First-principles data

[DFT-r2SCAN] orthorhombic Hf24CrSi15 (Imm2), (110) surface plane: surface energy per unit area = 2.19 J m-2
[DFT-r2SCAN] Ta2NbPt3 (Pmma), (001) surface: surface energy per unit area = 2.46 J m-2
[DFT-r2SCAN] Bi2Al4O9 (Pbam), (010) surface: surface energy per unit area = 0.86 J m-2
[DFT-r2SCAN] ScAsS (Pnma), (210) surface: surface energy per unit area = 0.58 J m-2
[DFT-r2SCAN] tetragonal Ag16BiIn7B8S32 (I-4), (101) surface plane: surface energy per unit area = 0.40 J m-2
[DFT-r2SCAN] monoclinic V9Fe3Ga4 (Pm), (212) surface plane: surface energy per unit area = 2.23 J m-2
[DFT-r2SCAN] LaCo8Si5 (I4/mcm), (110) surface: surface energy per unit area = 2.09 J m-2
[DFT-r2SCAN] tetragonal BaMg11 (I4_1/amd), (310) surface plane: surface energy per unit area = 0.76 J m-2
[DFT-r2SCAN] cubic ScCu4Ag (F-43m), (210) surface plane: surface energy per unit area = 1.73 J m-2
[DFT-r2SCAN] tetragonal Mg8Pd40Sb7P (I4/mmm), (110) surface plane: surface energy per unit area = 1.40 J m-2
[r²SCAN+rVV10] GaBi2Te (P4/mmm), (110) surface: surface energy per unit area = 0.35 J m-2
[DFT-r2SCAN] tetragonal Zr2Be2In (P4/mbm), (001) surface plane: surface energy per unit area = 2.15 J m-2
[DFT-r2SCAN] trigonal GaSiO3 (P-31m), (10-10) surface plane: surface energy per unit area = 1.36 J m-2
[DFT-r2SCAN] cubic Mg27TeSe26 (Fm-3m), (100) surface plane: surface energy per unit area = 0.38 J m-2
[DFT-r2SCAN] tetragonal La2Zn3Ga5 (P-4m2), (103) surface plane: surface energy per unit area = 1.04 J m-2
[DFT-r2SCAN] CsGdMo2O8 (Pccm), (010) surface (remark: may be polar): surface energy per unit area = 1.10 J m-2
[r²SCAN+rVV10] monoclinic HgGa4Sb4Te (Cm), (11-4) surface plane: surface energy per unit area = 0.58 J m-2
[DFT-r2SCAN] hexagonal Zr6NiAl2 (P-62m), (21-31) surface plane, no spin: surface energy per unit area = 1.89 J m-2
[DFT-r2SCAN] cubic TiW31 (Fm-3m), (331) surface plane: surface energy per unit area = 3.80 J m-2
[r²SCAN+rVV10] half-Heusler yttrium palladium bismuthide, (110) surface plane: surface energy per unit area = 1.31 J m-2
[DFT-r2SCAN] Y4Sb3 (I-43d), (100) surface: surface energy per unit area = 0.93 J m-2
[DFT-r2SCAN] tetragonal Ba2Fe2OS2F2 (I4/mmm), (118) surface plane: surface energy per unit area = 0.68 J m-2
[DFT-r2SCAN] monoclinic Ti2NbC2 (C2/c), (10-1) surface plane: surface energy per unit area = 2.02 J m-2
[DFT-r2SCAN] rhombohedral YZrCo7 (R-3m), (0001) surface plane: surface energy per unit area = 2.21 J m-2
[DFT-r2SCAN] monoclinic Rh2PtSn4 (C2/m), (10-1) surface plane: surface energy per unit area = 1.07 J m-2
[DFT-r2SCAN] cubic Cd3ZnSe4 (P-43m), (100) surface plane: surface energy per unit area = 0.50 J m-2
[r²SCAN+rVV10] uzonite (tetraarsenic pentasulfide), (110) surface plane: surface energy per unit area = 0.17 J m-2
[DFT-r2SCAN] trigonal MgPt2Ga2 (P-3m1), (01-11) surface plane: surface energy per unit area = 1.01 J m-2
[DFT-r2SCAN] tetragonal TlAg4Se3 (P4/mmm), (110) surface plane: surface energy per unit area = 0.29 J m-2
[DFT-r2SCAN] tetragonal Ta4ZnB (P4/nbm), (201) surface plane: surface energy per unit area = 2.95 J m-2
[r²SCAN+rVV10] Ge2TeSe (R3m), (10-14) surface: surface energy per unit area = 0.35 J m-2
[DFT-r2SCAN] monoclinic Al2Sn2O7 (C2/c), (100) surface plane: surface energy per unit area = 1.25 J m-2